Computed values

Q: What does SOGGA11 give for Co on the Al site in Al6Ge5 (space group R-3c, rhombohedral) (1 in every 24 substituted) (remark: doubtful: it includes the strain energy of another functional's geometry)?
A: The substitution energy E_sub is 1.58 eV.